Calculations on Rb2AgInCl6 double perovskite [Fm-3m] (-1.5% biaxial strain parallel to (001), zero out-of-plane strain) with DFT-r2SCAN yield a mean distance to the nearest neighbour of 2.743 Å, a shortest distance from Rb to its first shell of neighbours of 3.625 Å and a longest distance from Rb to its first shell of neighbours of 3.652 Å.